compound	space group	system	method	γ$_{surf}$ [J/m²]
InAlSb$_2$ (100)	P-4m2	20.2-Å-thick slab	DFT-PBEsol	0.52